First-principles data

compound  symmetry  theory  remark  E_form [eV per atom]
TaAg2Ga3  P4mm  optB88-vdW  -  0.1
RuMnP4  P2/m, monoclinic  r2SCAN+rVV10  doubtful: it includes the strain energy of another functional's geometry  -0.5